Calculated properties

When hexagonal Ag2UF6 (space group P-62m, #189) is calculated with PBEsol+U, the electron effective mass is 0.50 mₑ.

We ran MACE-MPA-0 (machine-learned potential) on MnNi5Ga4 (space group P4/mmm) and found that its C44 is 81.85 GPa and its ν_VRH is 0.406.

We ran BLYP on cubic MgTe (space group F-43m, #216) (-0.5% (110) biaxial strain) and found that its strain energy is 0.364 meV/atom and its ⟨σ∥⟩ (tension positive) is -0.324 GPa.

We ran HSE03 on orthorhombic Ca2CeIr (space group Cmcm, #63) and found that its mean atomic volume is 31.7 A^3/atom.

When tetragonal RhCu (space group I41/amd, #141) is calculated with r2SCAN+rVV10, the calculated bandgap is 0.00 eV.

When TiPt2Al4 (space group R-3m) is calculated with TM, the calculated bandgap is 0.00 eV.

When cubic RuPtRhAl (space group F-43m, #216) is calculated with MVS, the calculated bandgap is 0.00 eV.

When tetragonal SrCaZn2Cl8 (space group I-4, #82) is calculated with DFT-PBEsol, the enthalpy of formation is -1.82 eV per atom.